With r2SCAN meta-GGA, we obtain for an ordered alloy with Se substituting for 1 of 16 W atoms in W (No. 229) (uncharged W₁₅Se ordered cell, symmetry Pm-3m, pulled along [100] under uniaxial stress) a distance between the W-W neighbours that the load stretches most (at 0% tensile strain) of 3.175 Å, a distance between the W-W neighbours that the load stretches most (at 1% tensile strain) of 3.209 Å, a distance between the W-W neighbours that the load stretches most (at 2.5% tensile strain) of 3.260 Å, a distance between the W-W neighbours that the load stretches most (at 5% tensile strain) of 3.346 Å, a distance between the W-W neighbours that the load stretches most (at 7.5% tensile strain) of 3.432 Å and a distance between the W-W neighbours that the load stretches most (at 10% tensile strain) of 3.521 Å.